DFT results

PET-MAD-S 1.6 (machine-learned potential) gives Al4BInN6 (Cm, #8) a min. optical phonon freq. at Γ (imag. as negative) of -280.5 1/cm.

PET-OMat-S+D3(BJ) (machine-learned potential) predicts that AgCdSbS4 (I-4) has a min. optical phonon freq. at Γ (imag. as negative) of 43.56 1/cm.

PET-MAD-S 1.6 (machine-learned potential) gives FNaPbSe (P4/nmm, #129) a min. optical phonon freq. at Γ (imag. as negative) of -35.01 1/cm.

MACE-MPA-0 (machine-learned potential) gives Al6TaW (C2/m, #12) a min. optical phonon freq. at Γ (imag. as negative) of 123.2 1/cm.

EAM (force field) predicts that Fe3Pt (Immm, #71) has a min. optical phonon freq. at Γ (imag. as negative) of 107.3 1/cm.

BLYP gives Ca2HfO4 (I4/mmm, #139) a min. optical phonon freq. at Γ (imag. as negative) of -120.6 1/cm.

BLYP gives Mg5Na (P6/mmm, #191) a min. optical phonon freq. at Γ (imag. as negative) of 38.87 1/cm.

PBEsol predicts that HfMnPt2 (P4/mmm, #123) has a min. optical phonon freq. at Γ (imag. as negative) of 95.00 1/cm.

PET-MAD-S 1.6 (machine-learned potential) gives Pb3Se3Te4Zn4 (R3m, #160) a min. optical phonon freq. at Γ (imag. as negative) of -32.04 1/cm.

PET-OMat-S (machine-learned potential) gives O5Pd2Y2 (P4_2/m, #84) a min. optical phonon freq. at Γ (imag. as negative) of 98.83 1/cm.

SevenNet-0 (machine-learned potential) predicts that AsHf4Ni (P4/mcc, #124) has a min. optical phonon freq. at Γ (imag. as negative) of 58.59 1/cm.

PET-OMat-S (machine-learned potential) predicts that In4Pt (Im-3m, #229) has a min. optical phonon freq. at Γ (imag. as negative) of -68.57 1/cm.

PBEsol gives NiPdScZn (F-43m, #216) a min. optical phonon freq. at Γ (imag. as negative) of 125.4 1/cm.

PET-MAD-S 1.6 (machine-learned potential) predicts that Mg3RuPd2InPb2 (Amm2) has a min. optical phonon freq. at Γ (imag. as negative) of 60.89 1/cm.

optPBE-vdW predicts that Be4GeOs (F-43m, #216) has a min. optical phonon freq. at Γ (imag. as negative) of 163.4 1/cm.

MACE-MPA-0 (machine-learned potential) predicts that AuN4Sr8 (R-3m, #166) has a min. optical phonon freq. at Γ (imag. as negative) of 48.26 1/cm.

MACE-MPA-0 (machine-learned potential) predicts that Hg3MnSe4 (P-43m, #215) has a min. optical phonon freq. at Γ (imag. as negative) of 12.11 1/cm.

PET-OMat-S (machine-learned potential) gives MnO6Sc2Ti (R3, #146) a min. optical phonon freq. at Γ (imag. as negative) of 141.9 1/cm.

PET-OMat-S (machine-learned potential) predicts that H8Pb8SeTe3 (C2/m, #12) has a min. optical phonon freq. at Γ (imag. as negative) of -72.19 1/cm.

SevenNet-0 (machine-learned potential) predicts that HgMg5S4Se2 (P3m1, #156) has a min. optical phonon freq. at Γ (imag. as negative) of 23.42 1/cm.

MACE-MPA-0 (machine-learned potential) predicts that AgCo2Cu4Ni (Pmm2, #25) has a min. optical phonon freq. at Γ (imag. as negative) of 60.32 1/cm.

PBEsol gives Rh2Cd3 (P-3m1) a min. optical phonon freq. at Γ (imag. as negative) of 92.86 1/cm.

PET-OMat-S (machine-learned potential) gives La8Y2Sb2SeS3 (C2/m) a min. optical phonon freq. at Γ (imag. as negative) of -91.87 1/cm.

Stillinger-Weber (force field) predicts that Hg3Zn3S2Se4 (Cm) has a min. optical phonon freq. at Γ (imag. as negative) of 50.11 1/cm.

LDA+SOC gives H6PdRb2 (Fm-3m, #225) a min. optical phonon freq. at Γ (imag. as negative) of 80.75 1/cm.

PET-MAD-S 1.6 (machine-learned potential) gives BaIrPb (P4/nmm, #129) a min. optical phonon freq. at Γ (imag. as negative) of 35.30 1/cm.

PET-OMat-S+D3(BJ) (machine-learned potential) predicts that LiNbPbRu (F-43m, #216) has a min. optical phonon freq. at Γ (imag. as negative) of 162.7 1/cm.

rigid-ion Morse (force field) predicts that BaAl2TiO6 (R32) has a min. optical phonon freq. at Γ (imag. as negative) of -202.6 1/cm.

PET-OMat-S (machine-learned potential) gives TiCoBi (F-43m) a min. optical phonon freq. at Γ (imag. as negative) of 201.2 1/cm.

SevenNet-0 (machine-learned potential) predicts that FeNi2PdPt4 (Pm, #6) has a min. optical phonon freq. at Γ (imag. as negative) of 47.60 1/cm.

PBEsol predicts that Co4Ge5Ta (P4/mmm, #123) has a min. optical phonon freq. at Γ (imag. as negative) of 42.55 1/cm.

rVV10 gives C24H20O4 (P21/c) (at 4 GPa) a min. optical phonon freq. at Γ (imag. as negative) of 33.33 1/cm.